DFT results

crystal & functional & internal Mo-I bond length of the adsorbate [Å] & longest intra-adsorbate Mo-O bond length [Å] \\
\hline
MoO2(CH3)I adsorbed on the Mo (111) facet & rev-vdW-DF2 & 3.02 & 2.03 \\